LDA gives AgCu5Sn2 (space group Pm) a density of states within about 0.4 eV of the Fermi level of 0.255 states/eV per atom.

LDA gives Al3In3N4Sb2 (space group P3m1) a density of states within about 0.4 eV of the Fermi level of 0.203 states/eV per atom.

PBEsol predicts that MoW2S9 (space group Cmmm) (at 4 GPa) has a density of states within about 0.4 eV of the Fermi level of 0.588 states/eV per atom.

rSCAN predicts that NbS8W3 (space group P-6m2) ((0001) plane strained biaxially by -3%) has a density of states within about 0.4 eV of the Fermi level of 0.186 states/eV per atom.

PBE predicts that PbSiCSn (space group P3m1) (at 4.5 GPa) has a density of states within about 0.4 eV of the Fermi level of 0.339 states/eV per atom.

vdW-DF-cx predicts that CoIr2RuSi8 (space group P2/m) has a density of states within about 0.4 eV of the Fermi level of 0.436 states/eV per atom.

vdW-DF-cx predicts that Nb2C (space group Pnma) (+0.8% uniaxial strain along [010]) has a density of states within about 0.4 eV of the Fermi level of 0.474 states/eV per atom, an energy relative to the unstrained cell of 1.112 meV/atom and a uniaxial stress, positive in tension of 2.861 GPa.

LDA predicts that face-centered cubic ruthenium metal has a density of states within about 0.4 eV of the Fermi level of 1.112 states/eV per atom.

LDA predicts that CoPtSi4 (space group R-3m) has a density of states within about 0.4 eV of the Fermi level of 0.228 states/eV per atom.

r²SCAN gives HfV3S4O4 (space group Cmmm) (on the lattice of HfW3S4O4) a density of states within about 0.4 eV of the Fermi level of 0.476 states/eV per atom, a spin polarisation near the Fermi level of 84.84 % and a largest spin moment on one atom of 1.359 μB.

PBE gives CN2Ta3 (space group Imm2) (Imm2 configuration, 33% heteroatomic pairs) a density of states within about 0.4 eV of the Fermi level of 0.408 states/eV per atom and an energy relative to the Imm2 order with 50% unlike pairs of 0.695 meV/atom.

PBE predicts that Mn2Se4Zn (space group Fd-3m) has a density of states within about 0.4 eV of the Fermi level of 0.450 states/eV per atom, a spin polarisation near the Fermi level of 57.97 % and a largest spin moment on one atom of 3.682 μB.

PBE gives N2NbTa (space group P-6) (remark: doubtful) a density of states within about 0.4 eV of the Fermi level of 0.135 states/eV per atom.

LDA gives Al3B3N5P (space group P3m1) a density of states within about 0.4 eV of the Fermi level of 0.066 states/eV per atom.

PBE+D3(BJ) gives S5Se3SnW3 (space group P3m1) (ε_[11-20] = -3%, uniaxial) a density of states within about 0.4 eV of the Fermi level of 0.178 states/eV per atom, an energy relative to the unstrained cell of 8.942 meV/atom and a uniaxial stress, positive in tension of -4.835 GPa.

LDA gives Sn3Ti5 (space group P63/mcm) a density of states within about 0.4 eV of the Fermi level of 0.985 states/eV per atom.

PBEsol predicts that LaMg2Pd9 (space group R-3m) (fixed Mg2LaNi9 cell) has a density of states within about 0.4 eV of the Fermi level of 0.524 states/eV per atom.

LDA predicts that C3Hf2Zr (space group Fmmm) has a density of states within about 0.4 eV of the Fermi level of 0.146 states/eV per atom.

r²SCAN gives PdNi7Ge4Si4 (space group Pm) (+1.5% biaxial strain in the (001) plane) a density of states within about 0.4 eV of the Fermi level of 0.310 states/eV per atom, an energy relative to the unstrained cell of 3.725 meV/atom and a mean in-plane stress, positive in tension of 2.876 GPa.

PBE predicts that C4Ta3W (space group P2/m) has a density of states within about 0.4 eV of the Fermi level of 0.346 states/eV per atom and an energy relative to the C2/m order with 46% unlike pairs of 3.160 meV/atom.

PBEsol gives NbO8Ti3 (space group P2/m) ((010) plane strained biaxially by +0.5%) (remark: doubtful) a density of states within about 0.4 eV of the Fermi level of 0.318 states/eV per atom.

r²SCAN predicts that Mo3Se8Sn (space group P-6m2) has a density of states within about 0.4 eV of the Fermi level of 0.148 states/eV per atom.

LDA predicts that Fe3MgSe4 (space group P-4m2) (ISPIN = 1) has a density of states within about 0.4 eV of the Fermi level of 1.069 states/eV per atom.

PBE predicts that CuPb3Zr5 (space group P63/mcm) (at a pressure of 2 GPa) has a density of states within about 0.4 eV of the Fermi level of 0.770 states/eV per atom.